First-principles data

O vacancy in the near-interface region of SiO2 on strained Si0.75Ge0.25(001) (matched to Si), 5.7 Å into the amorphous SiO2 from interface 1, total charge 0, reaction: Si-Si + NH3 → Si-NH2 + H-Si | HISS (remark: one path at one site in one model; an end point may not be fully relaxed; may include a change elsewhere in the stack; not checked against measurements) | energy of the transition state relative to the neutral site alone and NH3 in the gas: 0.68 eV | energy of the final state relative to the neutral site alone and NH3 in the gas: -1.77 eV
an O vacancy near the interface of GeO2 on Ge(001), 0.6 Å into the amorphous GeO2 from interface 1, total charge 0, reaction: among the atoms of Ge-Ge + NH3, a step that breaks N-H and forms Ge-H | r²SCAN+rVV10 (remark: one path at one site in one model; a more direct path may be much lower; an end point may not be fully relaxed; not checked against measurements) | energy of the transition state relative to the neutral site alone and NH3 in the gas: -0.48 eV
regular Si–O bond, near-interface, SiO2 on Si0.5Ge0.5(001), strained to Si, 0.6 Å into the Si0.5Ge0.5 from interface 1, total charge 0, reaction: Si-O + NH3 → Si-NH2 + H-O | RPBE (remark: one path at one site in one model; the bonds that change differ from those named; more than one step, with one saddle converged; not checked against measurements) | energy of the transition state relative to the neutral site alone and NH3 in the gas: 2.85 eV